Calculated properties

formula; case; method; remark; net growth per cycle of platinum at a deposition temperature of 200 °C [atoms/nm²]; net growth per cycle of platinum at a deposition temperature of 300 °C [atoms/nm²]; net growth per cycle of platinum at a deposition temperature of 400 °C [atoms/nm²]
thermal ALD of Pt on Pt(111) from Pt(CH2CHCH2)2, then O2, then NH3; doses: 10 Pa for 2 s then 100 Pa for 10 s then 100 Pa for 10 s, with 5 s purges; a mean-field microkinetic model on RPBE//rev-vdW-DF2 (worse than guessing on published processes); "this model missed its lab check; the precursor already loosens a ligand as it lands; the model has no sink for the precursor's carbon, so any that stays limits growth; unlimited, CVD-like growth from an endless supply of gas, with solid C favoured"; 0.50; 6.3; 4.4